Within r²SCAN+rVV10, MgCu4Sn (F-43m) (under biaxial strain of +2% in the (001) plane, other dimensions fixed) is found to have an average DOS within approximately ±0.2 eV of the Fermi level of 0.147 states/eV per atom, a strain energy of 9.250 meV atom⁻¹ and a mean in-plane stress σ∥ (positive = tensile) of 4.990 GPa.
Within r²SCAN+rVV10, Heusler TaNi2Al is found to have an average DOS within approximately ±0.2 eV of the Fermi level of 0.540 states/eV per atom and an average vF of 3.899 10⁵ m/s.